Relaxed structures from a DFT study of O on N's site at the threading screw (c-type) dislocation in AlN (P63mc)

They can include metastable forms and reference structures, such as a clean host or a free molecule. Learned potentials proposed many of the starting structures, and made any amorphous part.

The defect in the dipole's cell (Al336N335O, charge +1), relaxed in r2SCAN:
672
Lattice="17.0646 -18.8737 2.4891 20.2065 18.8737 -2.4891 0 0 9.9566" pbc="T T T"
N 26.644 11.683 -1.417
N 17.376 11.673 -1.325
N 15.836 14.329 -1.301
N 20.46 11.691 -1.203
N 23.553 11.693 -1.235
N 18.91 14.404 -1.094
Al 14.226 9.892 -1.022
N 22.008 14.403 -1.047
Al 26.671 9.883 -0.873
Al 15.8 7.223 -0.825
Al 17.353 9.879 -0.763
Al 15.798 12.535 -0.816
N 20.45 17.108 -0.792
Al 25.115 7.193 -0.745
Al 20.456 9.884 -0.652
Al 23.562 9.888 -0.69
Al 25.12 12.58 -0.675
Al 17.347 4.503 -0.558
Al 18.902 7.187 -0.647
Al 22.009 7.187 -0.621
Al 18.903 12.58 -0.619
Al 22.011 12.583 -0.572
Al 20.454 4.494 -0.467
Al 23.571 4.49 -0.52
Al 17.346 15.268 -0.505
Al 20.458 15.276 -0.385
Al 18.903 1.808 -0.234
Al 22.015 1.805 -0.224
N 4.913 4.51 -0.11
N 31.144 1.825 0.038
Al 1.801 0.887 0.09
Al 4.899 0.886 0.089
Al 35.956 0.884 0.142
N 7.98 4.62 0.093
Al 14.117 -0.921 0.196
Al 7.941 0.931 0.247
N 9.335 2.079 0.171
N 32.824 4.508 0.22
Al 26.515 -0.884 0.268
Al 32.759 0.921 0.283
N 9.598 7.215 0.4
Al 15.765 -3.578 0.492
Al 25.048 -3.598 0.53
Al 6.455 3.599 0.478
N 11.155 9.906 0.544
N 11.066 -4.499 0.599
N 11.159 4.51 0.585
N 29.758 -4.457 0.674
Al 29.706 -1.492 0.7
Al 11.065 1.502 0.67
N 29.703 4.506 0.685
Al 12.665 -3.526 0.823
Al 7.979 6.353 0.805
N 12.709 7.212 0.759
Al 26.59 -6.339 0.894
Al 31.302 3.536 0.912
Al 9.448 3.776 0.879
N 28.186 7.194 0.883
N 14.255 9.91 0.88
Al 28.049 -3.789 0.969
N 12.874 1.965 1.035
N 26.632 9.878 1.027
N 7.978 -4.484 1.055
N 31.483 -1.947 1.115
N 26.609 4.501 1.125
N 14.282 4.557 1.094
N 15.816 7.214 1.076
N 17.362 9.899 1.135
N 15.807 12.6 1.078
Al 11.131 -6.282 1.178
N 9.562 -1.733 1.221
Al 11.117 6.307 1.165
N 25.078 7.192 1.151
N 20.451 9.893 1.248
N 23.541 9.897 1.21
N 25.091 12.597 1.228
Al 9.573 -8.987 1.32
Al 29.732 -6.286 1.274
N 4.902 -4.475 1.347
N 28.154 1.795 1.278
N 17.347 4.474 1.342
Al 29.78 6.29 1.285
N 18.902 7.181 1.253
N 21.996 7.181 1.281
Al 12.671 9.002 1.318
N 18.907 12.605 1.28
N 21.999 12.602 1.328
N 20.445 4.47 1.434
N 23.544 4.471 1.383
N 17.356 15.31 1.388
Al 9.565 -3.615 1.51
N 6.429 -1.772 1.527
Al 28.222 8.986 1.468
Al 14.219 11.693 1.48
N 20.452 15.304 1.513
Al 8.017 -6.297 1.551
N 34.397 -1.747 1.645
N 15.77 1.749 1.576
N 25.075 1.765 1.569
Al 12.704 3.683 1.556
Al 28.194 3.658 1.592
Al 14.235 6.346 1.574
Al 26.656 6.31 1.641
Al 15.786 9.007 1.622
Al 31.335 -3.662 1.651
N 3.35 -1.768 1.669
N 18.882 1.767 1.667
N 21.989 1.766 1.677
Al 25.104 8.987 1.719
Al 26.653 11.654 1.666
Al 17.334 6.296 1.812
Al 18.896 8.985 1.8
Al 22.003 8.986 1.835
Al 17.346 11.682 1.752
Al 23.557 11.684 1.843
Al 15.785 14.373 1.751
Al 6.47 -3.607 1.915
Al 15.772 3.607 1.912
Al 20.445 6.29 1.912
Al 23.554 6.292 1.862
Al 20.451 11.683 1.873
N 17.302 -0.93 1.988
N 20.425 -0.925 1.979
N 23.528 -0.934 2.012
N 1.795 0.927 1.991
N 4.9 0.933 1.994
N 35.944 0.932 2.036
Al 25.107 3.607 1.965
Al 18.895 14.378 1.983
Al 22.007 14.378 2.03
Al 3.361 -3.599 2.077
N 14.095 -0.975 2.116
N 26.569 -0.963 2.106
Al 29.385 0.825 2.148
N 7.946 0.945 2.112
Al 18.883 3.6 2.073
Al 21.995 3.598 2.089
Al 7.883 -0.883 2.222
Al 10.67 -0.712 2.203
Al 14.136 0.947 2.185
N 32.742 0.969 2.199
N 18.865 -14.375 2.331
N 18.869 -3.611 2.257
N 21.982 -3.613 2.276
Al 4.895 -0.908 2.336
N 29.441 -0.904 2.327
Al 32.775 -0.943 2.269
Al 17.315 0.91 2.333
Al 26.545 0.881 2.259
Al 20.45 17.069 2.279
N 15.739 -14.375 2.427
N 20.427 -6.295 2.437
N 15.751 -3.617 2.387
N 25.089 -3.62 2.431
Al 1.803 -0.907 2.377
Al 35.961 -0.906 2.38
Al 20.429 0.909 2.366
Al 23.527 0.909 2.357
N 10.976 1.005 2.434
N 6.473 3.625 2.384
N 17.312 -11.688 2.514
N 20.424 -11.678 2.483
N 18.871 -8.989 2.518
N 17.316 -6.299 2.49
N 23.541 -6.301 2.536
N 23.523 -11.642 2.603
N 15.764 -9.001 2.631
N 21.979 -8.977 2.552
N 14.197 -11.676 2.694
N 25.1 -8.986 2.734
N 14.206 -6.337 2.689
N 12.636 -3.679 2.728
Al 15.739 -1.767 2.725
Al 18.865 -1.781 2.662
Al 21.97 -1.784 2.68
Al 3.353 1.785 2.674
N 9.553 3.703 2.738
N 8.025 6.332 2.705
N 26.646 -6.305 2.792
N 28.164 -3.648 2.804
Al 25.054 -1.785 2.802
Al 6.435 1.789 2.772
Al 34.395 1.771 2.792
N 31.287 3.681 2.812
Al 17.316 -15.292 2.877
Al 20.421 -15.292 2.854
N 12.641 -8.99 2.886
Al 20.421 -4.479 2.911
Al 18.874 -12.596 3.032
N 11.075 -11.677 2.998
Al 17.323 -4.478 2.965
Al 23.518 -4.486 3.002
Al 9.492 1.856 3.043
Al 4.907 4.488 2.966
Al 14.208 -15.292 3.05
Al 15.772 -12.594 3.136
Al 21.97 -12.584 3.078
Al 17.331 -9.898 3.143
Al 20.424 -9.887 3.106
Al 18.876 -7.185 3.069
Al 21.969 -7.178 3.097
N 11.083 -6.3 3.079
Al 28.122 -1.801 3.119
N 11.159 6.285 3.066
Al 23.512 -9.868 3.222
N 9.533 -8.988 3.218
Al 15.787 -7.204 3.192
N 29.775 -6.249 3.174
Al 14.24 -4.537 3.174
Al 7.976 4.527 3.224
N 29.736 6.3 3.187
N 12.709 8.98 3.219
Al 14.228 -9.888 3.325
Al 25.065 -7.193 3.28
Al 26.59 -4.505 3.296
Al 12.724 -1.956 3.314
Al 32.893 4.539 3.259
Al 12.669 -12.581 3.383
N 9.423 -3.721 3.379
Al 31.39 1.96 3.399
N 28.191 8.99 3.368
N 14.262 11.683 3.378
Al 26.632 -9.871 3.474
Al 12.678 -7.199 3.477
N 7.956 -6.327 3.452
N 12.671 3.528 3.453
N 28.077 3.724 3.462
N 14.25 6.277 3.468
N 26.608 6.329 3.542
Al 9.565 7.197 3.47
N 15.808 8.981 3.52
Al 11.122 -9.892 3.624
Al 28.183 -7.177 3.586
N 31.31 -3.511 3.554
N 25.081 8.995 3.62
Al 11.122 9.891 3.624
N 17.372 11.677 3.647
N 26.635 11.671 3.567
N 15.843 14.376 3.633
Al 11.1 -4.511 3.665
Al 11.074 4.501 3.683
N 17.349 6.27 3.711
N 18.908 8.974 3.699
N 21.999 8.981 3.736
N 23.55 11.699 3.744
Al 9.567 -7.205 3.837
Al 29.7 -4.473 3.782
N 6.428 -3.573 3.825
N 10.963 -1.369 3.798
N 29.629 1.355 3.822
N 15.788 3.565 3.803
Al 29.752 4.514 3.759
N 20.447 6.27 3.812
N 23.538 6.273 3.764
Al 12.662 7.193 3.848
N 20.46 11.689 3.775
N 25.079 3.567 3.874
N 18.917 14.394 3.885
N 22.013 14.404 3.931
N 3.34 -3.57 3.976
N 18.888 3.572 3.971
N 21.986 3.569 3.988
Al 28.216 7.206 3.953
Al 14.226 9.884 3.96
N 7.903 -0.864 4.069
N 26.557 0.844 4.108
N 14.127 0.868 4.099
Al 14.198 4.489 4.148
Al 26.662 9.879 4.11
Al 15.799 12.559 4.14
Al 7.968 -4.592 4.171
Al 9.287 -2.052 4.204
N 4.881 -0.874 4.235
N 32.789 -0.866 4.192
N 17.312 0.877 4.226
Al 27.949 2.035 4.243
Al 26.611 4.59 4.243
Al 15.777 7.19 4.153
Al 25.091 7.219 4.236
Al 17.344 9.876 4.211
N 20.475 17.105 4.181
N 1.794 -0.876 4.276
N 35.957 -0.871 4.273
N 20.43 0.879 4.265
N 23.525 0.873 4.258
Al 12.459 1.767 4.255
Al 18.888 7.184 4.328
Al 20.45 9.883 4.325
Al 23.553 9.897 4.29
Al 25.119 12.584 4.304
Al 4.903 -4.501 4.425
Al 17.315 4.493 4.417
Al 21.996 7.19 4.358
Al 18.904 12.574 4.36
Al 22.01 12.585 4.407
Al 31.241 -1.833 4.466
Al 20.435 4.494 4.511
Al 23.542 4.497 4.46
Al 17.361 15.258 4.474
N 15.807 -1.823 4.621
N 18.896 -1.81 4.561
N 22.012 -1.811 4.581
N 3.38 1.812 4.574
Al 15.709 1.803 4.596
Al 20.466 15.274 4.59
Al 6.433 -1.806 4.664
N 25.158 -1.807 4.708
Al 34.384 -1.806 4.67
N 6.518 1.812 4.674
Al 18.864 1.806 4.737
Al 25.077 1.8 4.696
N 34.452 1.828 4.688
N 17.31 -15.26 4.776
N 20.425 -15.26 4.755
N 20.443 -4.497 4.812
Al 3.349 -1.806 4.753
Al 21.98 1.806 4.76
N 14.191 -15.257 4.945
N 18.876 -12.577 4.932
N 17.332 -4.506 4.864
N 23.567 -4.499 4.903
N 9.699 1.861 4.9
N 4.939 4.501 4.868
N 15.759 -12.575 5.036
N 21.986 -12.567 4.979
N 17.328 -9.896 5.043
N 20.435 -9.882 5.007
N 18.883 -7.194 4.969
N 21.995 -7.185 4.998
N 28.348 -1.839 4.978
N 23.544 -9.87 5.121
N 15.787 -7.226 5.091
N 14.266 -4.613 5.07
N 12.913 -2.073 5.147
Al 17.348 -0.882 5.06
Al 20.444 -0.884 5.056
Al 23.559 -0.881 5.096
Al 1.824 0.887 5.069
Al 4.937 0.884 5.078
Al 36.003 0.888 5.11
N 8.058 4.519 5.115
Al 17.312 -17.089 5.181
N 14.209 -9.877 5.224
N 25.112 -7.195 5.177
N 26.694 -4.508 5.185
Al 14.307 -0.925 5.223
Al 26.754 -0.913 5.226
Al 8.13 0.925 5.177
N 31.559 2.068 5.229
N 32.906 4.612 5.158
N 12.65 -12.538 5.274
Al 18.887 -3.578 5.336
Al 32.966 0.941 5.315
Al 18.874 -14.393 5.409
N 26.669 -9.88 5.373
N 12.648 -7.204 5.379
Al 21.99 -3.579 5.353
N 9.611 7.199 5.369
Al 15.772 -14.393 5.505
N 11.09 -9.887 5.525
N 28.237 -7.192 5.485
Al 20.431 -6.277 5.516
Al 15.791 -3.594 5.453
Al 25.096 -3.581 5.516
Al 6.479 3.582 5.473
N 11.156 9.889 5.524
Al 17.332 -11.696 5.591
Al 20.425 -11.687 5.561
Al 18.881 -8.985 5.595
Al 21.974 -8.976 5.632
Al 17.338 -6.285 5.564
Al 23.533 -6.28 5.617
N 11.088 -4.5 5.564
Al 11.184 -1.496 5.649
N 11.18 4.505 5.576
Al 23.513 -11.668 5.69
Al 15.795 -9.001 5.711
N 9.537 -7.199 5.738
N 29.81 -4.491 5.679
Al 29.838 1.471 5.694
N 29.738 4.502 5.66
N 12.706 7.195 5.745
Al 14.235 -11.672 5.767
Al 25.079 -8.985 5.812
Al 14.267 -6.347 5.783
Al 9.581 3.531 5.801
Al 8.018 6.296 5.776
Al 26.638 -6.293 5.865
Al 12.799 -3.769 5.857
Al 28.203 -3.526 5.874
N 28.188 7.206 5.854
N 14.26 9.885 5.859
Al 12.678 -8.992 5.964
N 9.374 -1.957 6.016
Al 31.446 3.765 5.951
N 14.269 4.487 6.031
N 15.811 7.189 6.049
N 26.644 9.9 6.009
N 15.847 12.535 6.039
Al 11.125 -11.676 6.084
Al 11.129 -6.299 6.144
N 7.966 -4.549 6.075
N 28.031 1.944 6.064
N 26.614 4.547 6.146
N 25.081 7.208 6.136
N 17.371 9.871 6.11
N 12.685 1.739 6.195
Al 11.114 6.285 6.155
N 18.906 7.174 6.23
N 20.456 9.889 6.227
N 23.545 9.904 6.19
N 25.104 12.609 6.203
Al 9.574 -8.989 6.296
Al 29.735 -6.286 6.266
N 4.902 -4.468 6.325
N 31.376 -1.773 6.348
N 17.348 4.475 6.32
Al 29.779 6.306 6.252
N 21.999 7.181 6.26
Al 12.673 8.986 6.297
N 18.918 12.593 6.261
N 22.007 12.604 6.307
N 20.451 4.468 6.412
N 23.549 4.467 6.361
Al 28.229 8.998 6.446
Al 14.236 11.667 6.445
N 17.377 15.293 6.383
Al 9.544 -3.676 6.536
N 15.819 1.776 6.5
Al 12.681 3.619 6.485
Al 14.23 6.299 6.528
N 20.47 15.303 6.489
Al 8.011 -6.338 6.554
Al 31.327 -3.662 6.607
N 34.471 -1.78 6.571
N 6.479 -1.743 6.56
N 25.129 1.737 6.598
N 18.9 1.77 6.639
Al 28.193 3.671 6.595
Al 26.659 6.341 6.639
Al 15.788 8.985 6.595
Al 26.678 11.688 6.644
N 3.37 -1.764 6.654
N 22.009 1.764 6.661
Al 25.111 9.004 6.701
Al 17.367 11.646 6.73
Al 17.337 6.293 6.79
Al 23.559 6.292 6.84
Al 18.904 8.974 6.779
Al 22.009 8.986 6.814
Al 23.568 11.691 6.821
Al 15.853 14.265 6.751
Al 6.477 -3.601 6.895
Al 15.779 3.61 6.889
Al 25.119 3.602 6.94
Al 20.45 6.287 6.89
Al 20.463 11.679 6.853
N 17.347 -0.929 6.966
N 20.451 -0.924 6.957
N 23.57 -0.934 6.991
N 1.822 0.927 6.97
N 4.945 0.935 6.973
N 35.99 0.931 7.016
Al 18.89 3.6 7.048
Al 18.92 14.368 6.963
Al 22.023 14.379 7.008
N 17.331 -17.059 7.08
Al 3.367 -3.596 7.059
N 14.302 -0.939 7.087
N 8.153 0.981 7.098
Al 22.003 3.597 7.07
N 18.885 -3.611 7.237
N 26.772 -0.985 7.152
Al 8.113 -0.942 7.167
Al 11.575 0.721 7.178
Al 14.364 0.888 7.196
N 32.947 0.933 7.176
Al 26.757 0.951 7.21
N 18.882 -14.374 7.31
N 21.997 -3.614 7.252
Al 4.935 -0.905 7.318
Al 33.032 -0.89 7.284
Al 30.238 -0.733 7.267
Al 17.354 0.912 7.307
Al 20.448 0.91 7.344
Al 23.565 0.908 7.338
Al 20.48 17.067 7.264
N 15.769 -14.363 7.405
N 20.435 -6.297 7.416
N 15.774 -3.619 7.359
N 25.111 -3.622 7.41
N 11.274 -0.996 7.41
Al 1.825 -0.906 7.357
Al 36.009 -0.908 7.358
N 6.494 3.622 7.369
N 17.325 -11.682 7.492
N 20.437 -11.682 7.462
N 18.879 -8.99 7.496
N 21.989 -8.986 7.531
N 17.327 -6.3 7.465
N 23.549 -6.302 7.516
N 29.927 0.972 7.464
N 23.547 -11.674 7.586
N 15.774 -8.99 7.611
Al 18.892 -1.781 7.644
Al 3.38 1.785 7.649
N 14.223 -11.643 7.667
N 25.104 -8.999 7.71
N 14.223 -6.324 7.683
N 12.694 -3.695 7.716
Al 15.812 -1.784 7.746
Al 21.994 -1.784 7.654
Al 25.106 -1.777 7.735
Al 6.507 1.772 7.708
N 9.61 3.685 7.707
N 8.038 6.342 7.668
Al 20.438 -15.293 7.832
N 26.656 -6.334 7.758
N 28.213 -3.676 7.792
Al 34.462 1.79 7.813
N 31.337 3.678 7.816
Al 17.335 -15.29 7.856
N 12.646 -8.98 7.864
Al 17.337 -4.484 7.939
Al 20.432 -4.481 7.889
Al 4.919 4.481 7.947
Al 14.238 -15.27 8.011
Al 18.884 -12.595 8.011
N 11.089 -11.663 7.987
Al 18.883 -7.186 8.047
N 11.088 -6.275 8.045
Al 23.527 -4.484 7.978
Al 12.755 -1.849 8.02
Al 15.785 -12.583 8.111
Al 21.981 -12.594 8.059
Al 17.337 -9.894 8.123
Al 20.43 -9.89 8.085
Al 21.976 -7.184 8.075
Al 31.383 1.839 8.113
N 11.162 6.306 8.057
Al 23.523 -9.888 8.198
N 9.538 -8.969 8.197
Al 15.799 -7.197 8.179
Al 25.069 -7.205 8.248
N 29.777 -6.296 8.168
Al 14.269 -4.52 8.202
Al 26.604 -4.54 8.217
Al 8.005 4.54 8.154
N 29.738 6.279 8.152
N 12.709 8.994 8.196
Al 14.24 -9.868 8.306
Al 28.106 -1.941 8.268
Al 9.521 1.962 8.294
Al 32.917 4.52 8.286
N 28.195 8.98 8.346
N 14.258 11.69 8.347
Al 12.71 -12.525 8.369
Al 26.632 -9.889 8.45
N 7.997 -6.269 8.449
N 9.576 -3.52 8.434
N 12.824 3.728 8.355
N 14.289 6.334 8.429
Al 12.681 -7.187 8.45
N 31.443 -3.751 8.464
N 28.211 3.522 8.498
N 26.648 6.277 8.534
Al 9.566 7.201 8.454
N 15.817 9.001 8.496
Al 11.125 -9.876 8.605
Al 28.181 -7.198 8.569
Al 11.146 4.515 8.642
N 25.095 8.982 8.598
Al 11.119 9.891 8.602
Al 11.172 -4.494 8.662
Al 29.758 -4.515 8.731
Al 29.811 4.499 8.748
N 17.362 6.28 8.693
N 23.552 6.265 8.739
N 18.915 8.974 8.68
N 22.005 8.979 8.714
Al 9.584 -7.185 8.828
N 6.46 -3.558 8.786
N 29.851 -1.43 8.839
N 11.284 1.377 8.775
N 15.82 3.579 8.799
N 25.109 3.553 8.834
N 20.458 6.27 8.79
Al 12.679 7.209 8.814
N 18.91 3.573 8.948
Al 28.231 7.193 8.942
N 3.36 -3.569 8.957
N 14.344 0.87 9.044
N 22.008 3.568 8.968
Al 8.049 -4.483 9.129
N 8.12 -0.861 9.082
N 32.96 -0.882 9.125
N 26.76 0.833 9.137
Al 14.28 4.596 9.147
Al 9.786 -1.762 9.239
N 4.937 -0.872 9.211
N 17.369 0.878 9.207
N 20.459 0.879 9.243
N 23.577 0.869 9.233
Al 12.961 2.058 9.179
Al 26.683 4.497 9.198
Al 31.596 -2.08 9.256
N 1.819 -0.877 9.256
N 35.996 -0.877 9.257
Al 28.379 1.806 9.329
Al 4.934 -4.489 9.401
N 18.867 -1.808 9.544
N 3.35 1.813 9.548
Al 6.539 -1.798 9.58
N 15.729 -1.807 9.648
N 21.981 -1.814 9.553
N 25.071 -1.833 9.629
N 6.44 1.829 9.604
Al 15.816 1.81 9.637
Al 25.16 1.803 9.626
N 20.438 -15.259 9.732
Al 3.386 -1.803 9.724
Al 34.455 -1.812 9.705
N 34.357 1.807 9.715
N 17.323 -15.259 9.756
N 17.305 -4.498 9.842
N 20.424 -4.498 9.79
N 14.212 -15.253 9.916
N 18.877 -12.575 9.911
N 18.871 -7.19 9.949
N 23.533 -4.509 9.878
N 12.547 -1.855 9.877
N 15.763 -12.569 10.012
N 21.99 -12.573 9.959
N 17.32 -9.886 10.023
N 20.43 -9.883 9.985
N 21.981 -7.19 9.974
Al 17.31 -0.879 10.05
Al 20.423 -0.883 10.035
N 23.536 -9.877 10.095
N 15.761 -7.197 10.076
N 25.084 -7.22 10.149
N 26.601 -4.587 10.12
N 14.187 -4.514 10.092
O 27.891 -2.09 10.107
Al 23.513 -0.885 10.066
Al 17.339 -17.087 10.163
N 14.205 -9.874 10.205
N 12.661 -12.553 10.269
N 12.634 -7.195 10.348
Al 18.868 -3.577 10.314
Al 21.966 -3.581 10.332
Al 18.883 -14.392 10.387
N 26.665 -9.879 10.352
Al 15.783 -14.385 10.48
Al 20.427 -11.688 10.539
N 11.089 -9.887 10.503
N 28.217 -7.189 10.473
Al 17.325 -6.277 10.547
Al 20.421 -6.277 10.494
Al 17.332 -11.689 10.57
Al 18.877 -8.983 10.574
Al 21.969 -8.979 10.608
Al 23.516 -6.289 10.592
Al 23.517 -11.672 10.66
Al 15.784 -8.985 10.691
N 9.54 -7.192 10.725
Al 14.239 -11.671 10.754
Al 25.067 -8.998 10.79
Al 14.225 -6.293 10.755
Al 12.675 -8.983 10.942
Al 11.125 -11.681 11.057
N 17.296 -17.063 12.064
